Simulation summary

HSE predicts that Li2SrPbO4 (space group I-42m, No. 121) has a calculated bandgap energy of 3.09 eV.